Calculated properties

Task: estimate the r2SCAN result for ZnGa$_6$Sn (P4/mmm, no. 123).
Answer: resistivity × MFP, worst axis 7.20 ×10⁻¹⁶ Ω m²

Q: What does r2SCAN shifted to the HSE06 gap + SOC give for orthorhombic bismuth titanate (Aea2, no. 41)?
A: The direct absorption onset at α = 1 μm⁻¹ is 3.97 eV, the calculated absorption threshold measured from the band-gap energy is 0.32 eV, the direct absorption onset at α = 10 μm⁻¹ is 4.27 eV, the direct absorption coefficient at 589 nm is 0.00 per μm and the η$_{max}$ of an ideal 0.5 μm thick solar cell (direct transitions only) is 0.1 %.

Q: What does r2SCAN give for YIr$_2$In$_5$ (Immm, no. 71)?
A: The electric field gradient (EFG) V$_{zz}$ at yttrium nuclei is 14.5 ×10²¹ V/m² and the EFG asymmetry parameter η at the Y site is 0.45.

Task: estimate the r2SCAN result for phosgenite-type lead bromocarbonate.
Answer: first-order pressure coefficient of the electronic gap 8.2 meV/GPa, calculated change in band gap per unit volumetric strain -0.35 eV, calculated volume deformation potential of the minimum direct band gap -0.35 eV and K 43.0 GPa